First-principles data

According to transition-state theory on rev-vdW-DF2//r2SCAN+rVV10, (1-ethyl-1,4-cyclohexadiene)(ethylbenzene)ruthenium adsorbed on methylated amorphous SiO2 (a model of SiOCH), with 2.8 Si-CH3 and 1.4 OH per nm² (1.45 nm² cell, gas at 10 Pa) (remark: not checked against measurements; one patch of a glass that a learned potential made; the slab may have a lower form) has a common logarithm of the fraction of sites occupied by the intact molecule at equilibrium at 250 °C, disregarding reactions of -7.9. According to transition-state theory on r2SCAN+rVV10, tricarbonyl(2,3-dimethylbutadiene)ruthenium adsorbed on a full inhibitor layer of butylphosphonic acid (bound by BuPO3H2 → PC4H10O3* + ½ H2; 5.6 per nm²) on clean TiN(100) surface (1.78 nm² slab cell, gas phase at 10 Pa) (remark: not checked against measurements; with estimated vibrations) has a common logarithm of the fraction of sites occupied by the intact molecule at equilibrium at 250 °C, disregarding reactions of -11.1. At the transition-state theory on r2SCAN+rVV10 level, (1,3-cyclohexadiene)(p-cymene)ruthenium adsorbed on a full inhibitor layer of acetylacetone (enol) (bound by Hacac → C5H7O2* + ½ H2; 2.5 per nm²) on clean Ru(0001) (1.57 nm² slab cell, gas phase at 10 Pa) (remark: not checked against measurements; with estimated vibrations) shows a common logarithm of the fraction of sites occupied by the intact molecule at equilibrium at 250 °C, disregarding reactions of -5.8. At the transition-state theory on r2SCAN+rVV10 level, MoO2Cl2 adsorbed on a full inhibitor layer of butyltrihydroxysilane (bound by Si(nBu)(OH)3 + NH2* → SiC4H11O3* + NH3; 3.4 per nm²) on a-Si₃N₄ with 4.3 NH₂/nm² and 4.3 NH/nm² (1.16 nm² slab cell, gas phase at 10 Pa) (remark: not checked against measurements; one patch of a glass that a learned potential made; the slab has a lower form; with estimated vibrations) shows a common logarithm of the fraction of sites occupied by the intact molecule at equilibrium at 400 °C, disregarding reactions of -9.4. At the transition-state theory on rev-vdW-DF2//r2SCAN+rVV10 level, (cyclopentadienyl)tris(dimethylamido)hafnium adsorbed on a full inhibitor layer of diethyl sulfide (bound by Et2S → C2H5S* + C2H5*; 2.7 per nm²), less one molecule per cell, on clean W(110) (1.48 nm² slab cell, gas phase at 10 Pa) (remark: not checked against measurements; the inhibitors move aside, over an unknown barrier; with estimated vibrations) shows a common logarithm of the fraction of sites occupied by the intact molecule at equilibrium at 250 °C, disregarding reactions of -10.2.